DFT results

| Compound | Symmetry | Method | Result |
|---|---|---|---|
| Mg3Al14O24 | Cm, monoclinic | r2SCAN+rVV10 | density-of-states mass of the electrons 0.40 mₑ; density-of-states mass of the holes 10.55 mₑ; electrons' least distance to the next band, among the states near their edge 2.14 eV; electron mass in the lightest direction 0.40 mₑ; electron mass in the heaviest direction 0.41 mₑ; distance from the electrons' edge to the other spin's 0.00 eV |
| spinel tin(IV) nitride | - | r2SCAN+rVV10 | density-of-states mass of the electrons 0.12 mₑ; density-of-states mass of the holes 15.57 mₑ; electrons' least distance to the next band, among the states near their edge 1.27 eV; electron mass in the lightest direction 0.13 mₑ; electron mass in the heaviest direction 0.13 mₑ; distance from the electrons' edge to the other spin's 0.00 eV |
| Nd2SiS5 | P2_1/c, monoclinic | a calculation of effective masses (r2SCAN on HSE06's structure, without spin-orbit coupling) | density-of-states mass of the electrons 2.32 mₑ; density-of-states mass of the holes 2.17 mₑ; mean hole mass 1.74 mₑ; electrons' least distance to the next band, among the states near their edge 0.00 eV; electron mass in the lightest direction 1.51 mₑ; electron mass in the heaviest direction 1.92 mₑ |
| NaLi2AsO4 | Pmn2_1, orthorhombic | r2SCAN+rVV10 | density-of-states mass of the electrons 0.52 mₑ; density-of-states mass of the holes 4.77 mₑ; electrons' least distance to the next band, among the states near their edge 1.97 eV; electron mass in the lightest direction 0.51 mₑ; electron mass in the heaviest direction 0.55 mₑ; distance from the electrons' edge to the other spin's 0.00 eV |
| BaZnO2 | P3121 | r²SCAN | density-of-states mass of the electrons 0.40 mₑ; density-of-states mass of the holes 4.88 mₑ; electrons' least distance to the next band, among the states near their edge 1.48 eV; electron mass in the lightest direction 0.38 mₑ; electron mass in the heaviest direction 0.42 mₑ; distance from the electrons' edge to the other spin's 0.00 eV |
| Sr5Ge2N6 | C2/c | r2SCAN+rVV10, without spin-orbit coupling, at 300 K | density-of-states mass of the electrons 0.30 mₑ; density-of-states mass of the holes 2.76 mₑ |
| Mg3TeO6 | R-3 | r2SCAN+rVV10 | density-of-states mass of the electrons 0.44 mₑ; density-of-states mass of the holes 12.74 mₑ; electrons' least distance to the next band, among the states near their edge 1.55 eV; electron mass in the lightest direction 0.44 mₑ; electron mass in the heaviest direction 0.49 mₑ; distance from the electrons' edge to the other spin's 0.00 eV |
| Ge(TeO3)2 | P2_1/c, monoclinic | r²SCAN | density-of-states mass of the electrons 4.63 mₑ; density-of-states mass of the holes 4.25 mₑ; electrons' least distance to the next band, among the states near their edge 0.00 eV; electron mass in the lightest direction 0.78 mₑ; electron mass in the heaviest direction 6.12 mₑ; distance from the electrons' edge to the other spin's 0.00 eV |
| calcium indate (CaIn2O4) | Fd-3m, cubic | r2SCAN+rVV10 | density-of-states mass of the electrons 0.32 mₑ; density-of-states mass of the holes 9.42 mₑ; electrons' least distance to the next band, among the states near their edge 3.43 eV; electron mass in the lightest direction 0.32 mₑ; electron mass in the heaviest direction 0.32 mₑ; distance from the electrons' edge to the other spin's 0.00 eV |
| cubic PTO | - | r²SCAN | density-of-states mass of the electrons 5.93 mₑ; density-of-states mass of the holes 1.12 mₑ; mean hole mass in r2SCAN 0.48 mₑ; electrons' least distance to the next band, among the states near their edge 0.00 eV; electron mass in the lightest direction 0.75 mₑ; electron mass in the heaviest direction 0.75 mₑ |
| BaYCuTe3 | Cmcm, orthorhombic | r2SCAN+rVV10 | density-of-states mass of the electrons 0.58 mₑ; density-of-states mass of the holes 0.54 mₑ; electrons' least distance to the next band, among the states near their edge 0.39 eV; electron mass in the lightest direction 0.29 mₑ; electron mass in the heaviest direction 0.84 mₑ; distance from the electrons' edge to the other spin's 0.00 eV |
| Na2ZnRhO4 | P2/c | a calculation of effective masses (r2SCAN on HSE06's structure, without spin-orbit coupling) | density-of-states mass of the electrons 15.97 mₑ; density-of-states mass of the holes 9.54 mₑ; mean hole mass 6.35 mₑ; electrons' least distance to the next band, among the states near their edge 0.00 eV; electron mass in the lightest direction 3.45 mₑ; distance from the electrons' edge to the other spin's 0.00 eV |
| AgHg2AlS4 | I-42m, tetragonal | r2SCAN+rVV10, without spin-orbit coupling, at 300 K | density-of-states mass of the electrons 0.14 mₑ; density-of-states mass of the holes 5.73 mₑ |
| Ga2SiSe | I-42d, tetragonal | r²SCAN | density-of-states mass of the electrons 0.66 mₑ; density-of-states mass of the holes 1.75 mₑ; electrons' least distance to the next band, among the states near their edge 0.00 eV; electron mass in the lightest direction 0.22 mₑ; electron mass in the heaviest direction 0.25 mₑ; distance from the electrons' edge to the other spin's 0.00 eV |
| ordered Mg0.2Zn0.8O | P3m1, trigonal | r²SCAN | density-of-states mass of the electrons 0.28 mₑ; density-of-states mass of the holes 2.81 mₑ; electrons' least distance to the next band, among the states near their edge 0.37 eV; electron mass in the lightest direction 0.24 mₑ; electron mass in the heaviest direction 0.51 mₑ; distance from the electrons' edge to the other spin's 0.00 eV |
| Ba3Al2P4 | Pnma | r2SCAN, without spin-orbit coupling, at 300 K | density-of-states mass of the electrons 1.03 mₑ; density-of-states mass of the holes 1.96 mₑ |